Calculated properties

HSE06 predicts that disodium oxalate (space group P2_1/c) has a calculated direct gap E_g^dir of 5.20 eV.